Simulation summary

Q: What does AM05 give for TaV2Ni6Zn3 (space group Cmmm)?
A: The computed band gap Eg is 0.00 eV.

Q: What does DD-RSH-CAM give for Ni3ZnO7 (space group R-3) ((0001) in-plane biaxial strain of +2%, no out-of-plane cell relaxation)?
A: The computed band gap Eg is 2.78 eV.

Task: estimate the PBEsol+D3 result for BeSe2 (space group C2/m) (under 2 GPa).
Answer: computed band gap Eg 0.00 eV

Q: What does HSE give for Na4Co3IrTe8 (space group R-3m) (same cell size and shape as Ag4Co3IrTe8)?
A: The computed band gap Eg is 0.34 eV.